Computed values

Calculations on Ag on Si's site in Ge3Si13 [P1] with r²SCAN, against HSE06's band edges yield a defect's acceptor level, above the valence-band top of 0.75 eV and a defect's deepest level, from the nearer band edge of 0.35 eV. Calculations on Y8BiSc7O24 [P-1] with r²SCAN0 yield a density of 5.39 g/cm³ and an energy above competing phases of 63 meV/atom. With DD-RSH-CAM with spin-orbit coupling, we obtain for double perovskite MgLaNaTeO6 a calculated excess of the least direct gap over the band gap by DD-RSH-CAM of 0.01 eV. Calculations on Ni8Ga [I4/mmm] with r2SCAN meta-GGA yield a bulk modulus of 211 GPa. Calculations on RuZrSi [P-62m] with DFT (PBEsol) yield a shear modulus of 109 GPa and a Young's modulus of 278 GPa. Calculations on SnSrK2Te4 [I-42m] with r²SCAN+rVV10 yield a volume of 35.9 Å³/atom. With HSE06 hybrid DFT, we obtain for tetragonal TiZn2O4 a calculated band gap of 4.18 eV. Experiment gives TiZn2O4 (cubic inverse spinel, Fd-3m) an optical gap of 3.56 eV (direct Tauc plot, phase assigned within multiphase powder, diffuse reflectance Tauc plot). Calculations on LiYS2 [R-3m] with the study of doping limits (r²SCAN+rVV10, against HSE06's band edges) yield a p-type doping limit above the valence-band top of 0.84 eV and a n-type doping limit below the conduction-band bottom of -0.38 eV. Calculations on CuZr [Cm] with r2SCAN meta-GGA (remark: the magnetic order is undecided) yield a net magnetic moment of 0.04 μB/atom. With r2SCAN meta-GGA, we obtain for InFe14Ge [P4/mmm] a net magnetic moment of 2.36 μB/atom. With r2SCAN meta-GGA, we obtain for Ge3Te4 [R-3m] a formation energy of -0.01 eV/atom. Calculations on a cobalt atom occupying an aluminum lattice site (Co_Al) in Al14Sr12O33 [I-4] with the study of a defect (r²SCAN, along one configuration coordinate) yield a defect's Huang-Rhys factor of 32.9.